{"formula": "enargite-type copper(I) tetrathiophosphate", "xc": "HSE", "calculated least direct gap [eV]": 2.35}
{"formula": "TaGaC", "sg": "I4/mmm", "xc": "r²SCAN", "density [g/cm³]": 10.30, "energy above competing phases [meV/atom]": 61, "cohesive energy [eV/atom]": 6.53, "states at Fermi level [per eV per atom]": 0.25}
{"formula": "dialuminum tritelluride", "sg": "P2₁/c", "xc": "r2SCAN+rVV10", "density [g/cm³]": 4.35, "cohesive energy [eV/atom]": 3.52, "lab value": "Al2Te3 (defect wurtzite): density 4.5 g/cm³; Al2Te3 (phase not stated): cohesive energy 3.36 eV per atom (heats of formation)"}
{"formula": "ZnAgCoMoVSi", "sg": "P1", "xc": "r²SCAN", "formation energy [eV per atom]": -0.2}
{"formula": "GeWO₅", "sg": "Pmc2₁", "xc": "r²SCAN", "density [g/cm³]": 5.93, "cohesive energy [eV/atom]": 5.77}
{"formula": "tephroite (dimanganese silicate)", "xc": "r2SCAN+U", "density [g/cm³]": 4.12, "energy above competing phases [meV/atom]": -30, "lab value": "density 4.1 g/cm³ (293 K)"}
{"formula": "GaGePo", "sg": "R-3m", "xc": "r2SCAN+rVV10", "volume [Å³ per atom]": 29}
{"formula": "Ti4Mo2Mn7", "sg": "R-3m", "xc": "r²SCAN", "net magnetic moment [μB per atom]": 0.0}